Simulation summary

* single-layer GaInSe2Te with the α-In2Se3 structure, layer sequence Se–Ga–Te–In–Se from the bottom, the polar form is the one with its fourfold metal below, lowest form kept from a search in a 1×1 cell, on the polar form's lattice, space group P3m1: r²SCAN+rVV10 (remark: not checked against measurements; rough, as the gap is nearly or fully closed; only roughly relaxed, and may have returned to the polar or another known form) magnitude of the electrostatic potential drop across it 1.05 V, thickness t between the top and bottom planes of atoms 6.81 Å